Computed values

Compound & System & Theory & Remark & Result \\
\hline
glassy InGaZnO4 & In atom (bonded to 5 O and 1 H; to 5 O without the defect; 1.79 Å from the defect) at interstitial H (charge -1; as H on metal; nearest metals Zn at 1.7 Å, In at 1.8 Å, Zn at 2.8 Å, In at 2.8 Å and Ga at 2.9 Å) & HSE06 on r2SCAN geometries & such values missed their lab check, which had only other elements; a learned potential made the glass; usually not the lowest form at this charge; the sign means little, as η is near 1 & ¹¹⁵In NMR quadrupolar coupling parameter C_Q -361 MHz \\
amorphous indium zinc oxide with an atomic In:Zn ratio of 1:1 & In atom (bonded to 6 O; 3.80 Å from the defect) at an O vacancy (charge +2; the missing O was bonded to 1 In and 3 Zn; nearest metals Zn at 2.0 Å, Zn at 2.2 Å, Zn at 2.5 Å, In at 2.6 Å and Zn at 3.4 Å) & r²SCAN & such values missed their lab check, which had only other elements; a learned potential made the glass & ¹¹⁵In NMR quadrupolar coupling parameter C_Q -137 MHz; electric field gradient asymmetry parameter 0.10 \\
amorphous In-Ga-Zn-O (In:Ga:Zn = 5:1:6) & In atom (bonded to 5 O and 1 H; to 5 O without the defect; 2.17 Å from the defect) at interstitial H (charge -1; as H on metal; nearest metals In at 2.1 Å, In at 2.2 Å, In at 2.2 Å, In at 2.9 Å and Zn at 2.9 Å) & r²SCAN & such values missed their lab check, which had only other elements; a learned potential made the glass; usually not the lowest form at this charge & ¹¹⁵In NMR quadrupolar coupling parameter C_Q -100 MHz; electric field gradient asymmetry parameter 0.46 \\
amorphous In-Ga-Zn oxide (In:Ga:Zn = 2:1:2) & In atom (bonded to 5 O; 3.99 Å from the defect) at an O vacancy (charge +2; the missing O was bonded to 3 In; nearest metals In at 2.2 Å, In at 2.9 Å, In at 3.0 Å, Zn at 3.1 Å and Ga at 3.6 Å) & LAK on r2SCAN geometries & such values missed their lab check, which had only other elements; a learned potential made the glass & ¹¹⁵In NMR quadrupolar coupling parameter C_Q -329 MHz \\
amorphous In-Ga-Zn-O (In:Ga:Zn = 4:2:3) & In atom (bonded to 6 O at 2.11 to 2.36 Å), defect-free, quenched sample 1 & LAK on r2SCAN geometries & such values missed their lab check, which had only other elements; a learned potential made the glass & ¹¹⁵In NMR quadrupolar coupling parameter C_Q -210 MHz \\
amorphous In-Ga-Zn-O (In:Ga:Zn = 10:1:1) & In atom (bonded to 5 O and 1 H; to 6 O without the defect; 2.19 Å from the defect) at interstitial H (charge -1; as H on metal; nearest metals In at 1.9 Å, In at 2.2 Å, In at 2.6 Å, In at 3.2 Å and In at 3.3 Å) & HSE06 on r2SCAN geometries & such values missed their lab check, which had only other elements; a learned potential made the glass; usually not the lowest form at this charge & ¹¹⁵In NMR quadrupolar coupling parameter C_Q -269 MHz \\
amorphous In-Ga oxide (In:Ga = 3:1) & In atom (bonded to 4 O; 3.94 Å from the defect) at interstitial H (charge +1; as a hydroxyl; nearest metals In at 2.5 Å, In at 2.7 Å, In at 2.7 Å, In at 2.9 Å and In at 3.2 Å) & r²SCAN & such values missed their lab check, which had only other elements; a learned potential made the glass & ¹¹⁵In NMR quadrupolar coupling parameter C_Q -325 MHz; electric field gradient asymmetry parameter 0.35 \\
amorphous In-Ga-Zn oxide (In:Ga:Zn = 3:1:1) & In atom (bonded to 6 O at 2.13 to 2.26 Å), defect-free, quenched sample 3 & LAK on r2SCAN geometries & such values missed their lab check, which had only other elements; a learned potential made the glass & ¹¹⁵In NMR quadrupolar coupling parameter C_Q -186 MHz \\
glassy In2O3 & In atom (bonded to 5 O; to 6 O without the defect; 3.43 Å from the defect) at an O vacancy holding two H (charge 0; as two H on metals; the missing O was bonded to 4 In; nearest metals In at 1.8 Å, In at 2.4 Å, In at 2.5 Å, In at 3.1 Å and In at 3.7 Å) & r²SCAN & such values missed their lab check, which had only other elements; a learned potential made the glass & ¹¹⁵In NMR quadrupolar coupling parameter C_Q 179 MHz; electric field gradient asymmetry parameter 0.06 \\
amorphous In-Ga-Zn-O (In:Ga:Zn = 3:1:2) & In atom (bonded to 6 O at 2.04 to 2.60 Å), defect-free, quenched sample 3 & HSE06 on r2SCAN geometries & such values missed their lab check, which had only other elements; a learned potential made the glass & ¹¹⁵In NMR quadrupolar coupling parameter C_Q 245 MHz \\
amorphous In-Ga-Zn-O (In:Ga:Zn = 2:1:1) & In atom (bonded to 5 O at 2.06 to 2.17 Å), defect-free, quenched sample 1 & HSE06 on r2SCAN geometries & such values missed their lab check, which had only other elements; a learned potential made the glass & ¹¹⁵In NMR quadrupolar coupling parameter C_Q -176 MHz \\
amorphous In-Ga-Zn-O (In:Ga:Zn = 1:4:1) & In atom (bonded to 6 O; 3.96 Å from the defect) at an O vacancy holding one H (charge +1; as H on metal; the missing O was bonded to 1 In and 2 Ga; nearest metals Ga at 1.7 Å, Ga at 1.9 Å, In at 2.2 Å, Ga at 3.4 Å and In at 3.4 Å) & LAK on r2SCAN geometries & such values missed their lab check, which had only other elements; a learned potential made the glass & ¹¹⁵In NMR quadrupolar coupling parameter C_Q -129 MHz \\
amorphous In-Ga-Zn-O (In:Ga:Zn = 5:1:3) & In atom (bonded to 6 O; 3.76 Å from the defect) at interstitial H (charge -1; as H on metal; nearest metals Zn at 1.7 Å, In at 2.0 Å, In at 3.0 Å, Zn at 3.1 Å and In at 3.5 Å) & HSE06 on r2SCAN geometries & such values missed their lab check, which had only other elements; a learned potential made the glass; usually not the lowest form at this charge & ¹¹⁵In NMR quadrupolar coupling parameter C_Q 227 MHz \\
amorphous indium zinc oxide with an atomic In:Zn ratio of 5:1 & In atom (bonded to 4 O; 3.02 Å from the defect) at an O vacancy (charge +2; the missing O was bonded to 3 In and 1 Zn; nearest metals Zn at 2.5 Å, In at 2.6 Å, In at 2.7 Å, In at 2.7 Å and In at 3.0 Å) & r²SCAN & such values missed their lab check, which had only other elements; a learned potential made the glass & ¹¹⁵In NMR quadrupolar coupling parameter C_Q 290 MHz; electric field gradient asymmetry parameter 0.57 \\
amorphous In-Ga-Zn oxide (In:Ga:Zn = 3:2:1) & In atom (bonded to 6 O; 3.99 Å from the defect) at an O vacancy holding two H (charge 0; as two H on metals; the missing O was bonded to 2 In and 1 Zn; nearest metals In at 2.0 Å, Zn at 2.3 Å, In at 2.4 Å, Ga at 2.8 Å and Ga at 3.4 Å) & HSE06 on r2SCAN geometries & such values missed their lab check, which had only other elements; a learned potential made the glass & ¹¹⁵In NMR quadrupolar coupling parameter C_Q 286 MHz \\
amorphous indium zinc oxide with an atomic In:Zn ratio of 1:2 & In atom (bonded to 4 O at 2.03 to 2.15 Å), defect-free, quenched sample 2 & HSE06 on r2SCAN geometries & such values missed their lab check, which had only other elements; a learned potential made the glass & ¹¹⁵In NMR quadrupolar coupling parameter C_Q 230 MHz \\
amorphous indium gallium oxide with an atomic In:Ga ratio of 1:2 & In atom (bonded to 5 O; 1.91 Å from the defect) at an O vacancy (charge +2; the missing O was bonded to 1 In and 2 Ga; nearest metals In at 1.9 Å, Ga at 2.0 Å, Ga at 2.1 Å, In at 3.3 Å and In at 3.4 Å) & LAK on r2SCAN geometries & such values missed their lab check, which had only other elements; a learned potential made the glass; includes a lasting rearrangement of the glass; the sign means little, as η is near 1 & ¹¹⁵In NMR quadrupolar coupling parameter C_Q -301 MHz \\
amorphous In-Ga-Zn-O (In:Ga:Zn = 4:1:1) & In atom (bonded to 5 O; 3.62 Å from the defect) at an O vacancy holding two H (charge 0; as two H on metals; the missing O was bonded to 3 In and 1 Zn; nearest metals In at 2.1 Å, In at 2.1 Å, In at 2.1 Å, In at 3.3 Å and In at 3.8 Å) & LAK on r2SCAN geometries & such values missed their lab check, which had only other elements; a learned potential made the glass; includes a lasting rearrangement of the glass & ¹¹⁵In NMR quadrupolar coupling parameter C_Q 178 MHz \\
amorphous In-Ga-Zn oxide (In:Ga:Zn = 2:3:1) & In atom (bonded to 6 O at 2.09 to 2.31 Å), defect-free, quenched sample 1 & r2SCAN with semicore states & such values missed their lab check, which had only other elements; a learned potential made the glass & ¹¹⁵In NMR quadrupolar coupling parameter C_Q 241 MHz \\
amorphous indium gallium oxide with an atomic In:Ga ratio of 1:5 & In atom (bonded to 5 O; to 6 O without the defect; 3.08 Å from the defect) at interstitial H (charge +1; as a hydroxyl; nearest metals Ga at 2.3 Å, Ga at 2.4 Å, Ga at 2.5 Å, In at 3.1 Å and In at 3.2 Å) & LAK on r2SCAN geometries & such values missed their lab check, which had only other elements; a learned potential made the glass & ¹¹⁵In NMR quadrupolar coupling parameter C_Q -352 MHz \\